First-principles data

* RaFe$_2$S$_3$ [Amm2, #38]: HSE06 computed least direct gap 2.16 eV, computed band gap with spin-orbit coupling 2.15 eV
* CuCrAsO$_6$ [P4$_2$nm, #102]: r2SCAN+U computed least direct gap 0.31 eV